Calculated properties

With HSE06 on r2SCAN+rVV10 geometries, we obtain for Gd_Ga at the 180° (21-30) domain wall in wurtzite GaN (array of kinks spaced 2.5 cells apart on an IDB*, wall moves as the kinks move, defect of charge 0, wall area 87 Å²/defect) (remark: not checked against measurements) an activation energy of the single wall step that crosses the defect, taken in the easier direction of 0.854 eV, a harder-direction activation barrier for a domain-wall step across the defect of 0.872 eV, a highest overall energy barrier for domain-wall motion past the defect in the easier direction of 1.269 eV, a highest overall energy barrier for domain-wall motion past the defect in the harder direction of 1.362 eV and an Eb of the pristine domain wall (same wall area) of 1.137 eV.
With PBEsol on r2SCAN+rVV10 geometries, we obtain for Nb in place of Ti at the 180° domain wall on (100) in tetragonal BaTiO3 (with a and b clamped to SrTiO3, charge +1, defect at (0.5, 0.5, 0.5) of the non-polar parent's cell, one defect per 65 Å² of wall, wall moving held flat) (remark: not checked against measurements; uncorrected for its images' field, which can attract the wall) an activation energy of the single wall step that crosses the defect, taken in the easier direction of 0.257 eV and a harder-direction activation barrier for a domain-wall step across the defect of 0.258 eV.